1. MoF5 on β-Mo2N(001) with both Mo and N atoms in the terminating layer: rev-vdW-DF2 zero-point energy change on adsorption 0.05 eV, net Bader charge on the adsorbate -1.45 e, work function change on adsorption (one adsorbate per 1.08 nm²) 1.27 eV, highest harmonic wavenumber of the adsorbate 611 cm-1
2. Rh2As [Fm-3m]: RPBE + Boltzmann transport (remark: the same calculation in r2SCAN missed its lab check) phonon-limited resistivity at 295 K 5.02 μΩ cm, phonon-limited resistivity at 373 K 6.45 μΩ cm, phonon-limited resistivity at 673 K 11.9 μΩ cm
3. CH3CCHC(ads) → CH2CCHC(ads) + H(ads) on CoSi2(110) with mixed Co/Si termination: harmonic transition-state theory on RPBE//rev-vdW-DF2 log10 of the forward rate constant in s⁻¹ (200 °C) 7.0, log10 of the forward rate constant in s⁻¹ (300 °C) 8.0, log10 of the forward rate constant in s⁻¹ (400 °C) 8.7, log10 of the backward rate constant in s⁻¹ (300 °C, per site at unit coverages) 10.7
4. Na single atom on a free-standing 1H-MoSe2 monolayer with a single O-for-Se substitution in the top Se layer: rev-vdW-DF2 on r2SCAN+rVV10 geometries (remark: the same calculation in r2SCAN+rVV10 missed its lab check) binding energy (at its deepest site, against the free atom, positive if bound) 1.37 eV, energy relative to the free atom (at the transition state for passing through) 3.99 eV, energy relative to an adatom on the pristine sheet (at its deepest site) -0.51 eV, energy relative to an adatom on the pristine sheet (at the transition state for passing through) 4.86 eV